Computed values

crystal  symmetry  case  method  remark  result
La₂CN₃Cl  Cmmm, No. 65  Te-on-Cl substitution (Te_Cl), 1-in-4 replacement  r2SCAN+rVV10  doubtful  M_tot per cell 0.357 μ_B; largest atomic spin magnetic moment 0.138 μ_B
Al₂GaP₃ (110)  C222₁, No. 20  10.4 Å thin film  DFT (LDA)  -  EA 4.89 eV